AlHCl2 + H2 → AlH2Cl + HCl (gas-phase protonolysis); PBE0-D3(BJ)//ωB97X-D3(BJ) (remark: the same calculation in ωB97M-V missed its lab check on activation energies; the saddle lies below the separated products); activation enthalpy ΔH‡ at 298 K for the singlet pathway from isolated reactants 122.9 kJ/mol
the gas-phase protolysis WCl5 + H2O2 → W(OOH)Cl4 + HCl; ωB97M-V//ωB97X-D3(BJ) (remark: this method missed its lab check on activation energies; strong spin-orbit coupling is left out); 298 K activation enthalpy for the doublet channel measured from the separated-reactant asymptote 9.4 kJ/mol